First-principles data

## Ga₂AlP₃ (space group P3m1), +1% biaxial strain in the (0001) plane
PBE results
total energy per atom referenced to zero strain: 2.501 meV per atom
average in-plane stress (tensile positive): 1.701 GPa

## ordered Zr₀.₂₅Ti₀.₇₅O₂ (space group Cmmm), -0.8% biaxial strain in the (010) plane
rigid-ion Morse (force field) results
total energy per atom referenced to zero strain: 2.649 meV per atom
average in-plane stress (tensile positive): -4.888 GPa

## Ni₂AlAs (space group Pmn2₁), +0.8% biaxial strain in the (001) plane
PET-OMAD-S (machine-learned potential) results
total energy per atom referenced to zero strain: 0.788 meV per atom
average in-plane stress (tensile positive): 1.199 GPa

## Fe₉CoPd₂ (space group P4/mmm), +1.5% biaxial strain in the (001) plane, other dimensions held
PBEsol results
remark: doubtful
total energy per atom referenced to zero strain: 6.291 meV per atom

## ordered In₀.₅Ga₀.₅Sb (space group P3m1), -1.5% uniaxial strain along [0001]
PBEsol results
total energy per atom referenced to zero strain: 2.059 meV per atom
applied uniaxial stress (σ > 0 for tension): -1.356 GPa

## Cs₆OCl₄ (space group R3̄c), +1.6% uniaxial strain along [11-20]
PET-OMAD-S (machine-learned potential) results
total energy per atom referenced to zero strain: 0.464 meV per atom
applied uniaxial stress (σ > 0 for tension): 0.250 GPa

## ordered HfSn₀.₅Si₀.₅O₄ (space group I4̄m2), +4.5% biaxial strain in the (100) plane, other dimensions held
r2SCAN+D3(BJ)-ATM results
total energy per atom referenced to zero strain: 65.44 meV per atom
average in-plane stress (tensile positive): 17.39 GPa

## W4Se7Te (space group P3m1), -2.4% biaxial strain in the (0001) plane
PBE+D3(BJ) results
total energy per atom referenced to zero strain: 17.35 meV per atom
average in-plane stress (tensile positive): -5.938 GPa

## W2MoS6, sheet, +4.8% uniaxial strain along a shortest lattice vector
PET-OMat-S (machine-learned potential) results
total energy per atom referenced to zero strain: 23.16 meV per atom
σ2D (uniaxial, tensile positive): 5.019 N/m

## ordered Sc₀.₆₂₅Al₀.₃₇₅N (space group Pm), -1.6% biaxial strain in the (001) plane
PET-OMat-S (machine-learned potential) results
total energy per atom referenced to zero strain: 8.589 meV per atom
average in-plane stress (tensile positive): -8.522 GPa

## Mg14AlSb (space group P-6m2), -3.6% biaxial strain in the (10-10) plane
BLYP results
remark: doubtful
total energy per atom referenced to zero strain: 11.99 meV per atom

## CuAl₇ (space group C2/m), -3.6% biaxial strain in the (001) plane, other dimensions held
EAM (force field) results
total energy per atom referenced to zero strain: 43.66 meV per atom
average in-plane stress (tensile positive): -14.55 GPa